Computed values

According to HISS, substitutional F at the O site in a-InGaZnO with In:Ga:Zn = 2:3:1 (O site with bond lengths of 1.86, 2.06 Å (O–Ga) and 2.20, 2.23 Å (O–In) before defect formation, ε_F at the CBM, μ = ½E(F2) and ½E(O2)) (remark: a learned potential made the glass; not checked against measurements; one site in one model) has a formation energy of the defect in the +1 charge state of 0.50 eV. At the r2SCAN+rVV10 level, rocksalt-structured Zn0.67Mg0.33O with substitutional Al (8.33% of cation sites) and charge-compensating cation vacancies (4.17% of cation sites) (zero stress, one Zn26Mg16Al4O48 special quasirandom structure (SQS)) shows an effective coordination number around O of 5.5 and a d_mean(O), bond length of 2.085 Å. At the r2SCAN molecular dynamics level, the recoil ejection of Ru from the surface of initially bare Ru(0001), then modified (added O: 5.3 per nm²) (kick along the outward normal to the Ru atom, which has 9 Ru-Ru and 2 Ru-O bonds to the surface and lies 1.21 Å below the highest atom, 0.76 nm² cell at 0 K, one trajectory after a recoil of 11.19 eV) shows a ruthenium height increase Δh at 13.1 fs of 0.58 Å, a ruthenium height increase Δh at 24.27 fs of 1.03 Å, a ruthenium height increase Δh at 38.78 fs of 1.56 Å, a ruthenium height increase Δh at 51.82 fs of 2.01 Å, a ruthenium height increase Δh at 69.2 fs of 2.54 Å and a ruthenium height increase Δh at 87.2 fs of 3.01 Å. According to PBEsol (partly with r2SCAN force constants) + T-matrix and Boltzmann transport, a Ba_{In} center in ZnInGaO4 (space group R3m) (ordered structure, charge state -1, phonon-carrier scattering neglected, defect concentration 1×10²⁰ cm⁻³, directionally averaged) (remark: the same calculation in r2SCAN missed its lab check on dopants that give free carriers; the real, disordered material conducts heat much less well) has a lattice thermal conductivity at 300 K with defect scattering from the mass difference only of 22.5 W/m·K. According to transition-state theory on r2SCAN+rVV10, the reaction O-SiH3* + H2O → O-SiH2(OH)* + H2 (co-reactant's ligand exchange; following O-H* + SiH3(NiPr2) → O-SiH3* + HNiPr2; the grafted Si is bonded to one O of the surface) on hydroxylated α-Al2O3(0001) (15.3 bridging OH nm⁻²) (simulation cell of area 1.37 nm²) (remark: this method missed its lab check on barriers) has a log10(k_f/s⁻¹) at 300 °C starting from the adsorbed pre-reaction complex of -2.2 and a log10(k_f/s⁻¹) at 400 °C starting from the adsorbed pre-reaction complex of -0.3. At the RPBE//r2SCAN+rVV10 level, the reaction S(g) → S(surface) on Cu(100) slab, initially bare, with S surface coverage of 11.8 atoms per square nanometre (cell area 1.01 nm²) (remark: r2SCAN+rVV10 missed its lab check; a rebuilt layer, which a real surface needn't reach) shows a mean energy change of the reaction on going from zero to this coverage of -3.60 eV. According to PW6B95-D3(BJ)//ωB97X-D3(BJ), the gas-phase ligand exchange SiH2I2 + SiF4 → SiHFI2 + SiHF3 (remark: not checked against measurements) has a ΔH‡(298 K) relative to separated reactants on the singlet surface of 163.0 kJ/mol. According to r2SCAN on HSE06 geometries, the (Sr_{La}–V_{O}) defect complex in hexagonal La2O3 (space group P-3m1) (charge 0, spin 1/2, on the O site with 6 La at a mean 2.73 Å, about Cs symmetry, nucleus: La with 7 O at 2.35 to 2.73 Å, 5.52 Å from the atom with the most spin) (remark: the isotropic part lacks core polarization) has a ¹³⁹La isotropic hyperfine coupling constant of 9.97 MHz and an anisotropic HF constant b of ¹³⁹La (defined by A∥ = a + 2b) of 0.15 MHz. According to harmonic transition-state theory on RPBE//rev-vdW-DF2, the surface reaction SiHCl2_ads → SiCl2_ads + H_ads on single-crystal Rh(100) (remark: the saddle is mainly another motion than the bond's breaking) has a log10(k_f/s⁻¹) at 200 °C of 12.8, a log10(k_f/s⁻¹) at 300 °C of 12.8, a log10(k_f/s⁻¹) at 400 °C of 12.7 and a lg(k_rev/s⁻¹) at 300 °C, site-normalised, unit coverages of 4.8. At the HSE06-D3(BJ)//r2SCAN+rVV10 level, the ligand transfer Cl* + Htfac → tfac* + HCl (tfac = trifluoroacetylacetonate), which hands tfac to a top Cu atom (originally bonded to 3 Cl) on CuCl surface with (110) orientation (cell area 1.60 nm²) (remark: r2SCAN+rVV10 missed its lab check on barriers; no saddle was found; the whole slab distorted, so it may not be the real surface) shows a reaction barrier with respect to the adsorbed reactant of 2.41 eV. At the r2SCAN-D4//ωB97X-D3(BJ) level, gaseous MgCp(OtBu) (name: (tert-butoxo)(cyclopentadienyl)magnesium) (remark: not checked against measurements) shows a VIE of 8.04 eV and an adiabatic IP of 8.02 eV. At the RPBE on r2SCAN geometries level, amorphous Ru50Zr50 with one Ru atom replaced by La (avg. over sites) (remark: not checked against measurements; a learned potential made the glass; some hops end in hardly any well; only 1 site gave a value; sites were chosen for an easy hop of the host's atom) shows a barrier to jump into a neighbouring Ru vacancy of 0.39 eV. At the HSE06 on r2SCAN geometries level, an In atom (bonded to 6 O; 3.28 Å from the defect) at an O vacancy holding one H (charge +1; as H on metal; the missing O was bonded to 1 In, 1 Ga and 2 Zn; nearest metals Zn at 1.9 Å, Zn at 1.9 Å, In at 2.2 Å, Ga at 2.5 Å and Ga at 3.6 Å) in amorphous In-Ga-Zn-O (In:Ga:Zn = 1:4:1) (remark: such values missed their lab check, which had only other elements; a learned potential made the glass; the sign means little, as η is near 1) shows a nuclear quadrupole interaction constant C_Q(¹¹⁵In) of 268 MHz. At the rev-vdW-DF2 level, the band of the bend of OH bonded to Si (mixed with the Si-O stretch of OH bonded to Si; motion of the slab's own bonds; one mode per cell) at the reacting site after the step O-MoOCl3* + H2S → O-MoOCl2(SH)* + HCl (earlier: MoOCl4 binds at O-H and loses Cl as HCl) on α-cristobalite SiO2(101) with 4.9 single silanols per nm² (1.6 nm² cell) (remark: not checked against measurements; the product may have lower forms; less sure, as it couples to atoms that were held) shows an infrared intensity per cell for polarization perpendicular to the surface of 36 km/mol. According to r2SCAN meta-GGA, interstitial O near the interface of SiO2 on 4H-SiC(1-100) (0.1 Å into the amorphous SiO2 from interface 2, bonded to 3 Si at charge +2, bonded to 2 Si at charge -2, Fermi level at the VBM of 4H-SiC, against O2 molecules) (remark: one site in one model; not checked against measurements) has a formation energy, charge state 0 of -1.35 eV. According to HSE06 on r2SCAN geometries, an O atom (bonded to 1 In, 1 Ga and 2 Zn; to 1 Ga and 3 Zn without the defect; 3.67 Å from the defect) at interstitial H (charge +1; as a hydroxyl; nearest metals Zn at 2.4 Å, Zn at 2.4 Å, Zn at 2.5 Å, Ga at 2.6 Å and Zn at 2.6 Å) in amorphous In-Ga-Zn-O (In:Ga:Zn = 1:3:6) (remark: such values missed their lab check; a learned potential made the glass) has a ¹⁷O quadrupole coupling constant (C_Q) of 4.24 MHz.